First-principles data

formula & symmetry & theory & lowest zone-centre optic mode frequency (negative when imaginary) [cm^-1] \\
\hline
Rb4SeS4 & No. 215 & MACE-MPA-0 (machine-learned potential) & 30.68 \\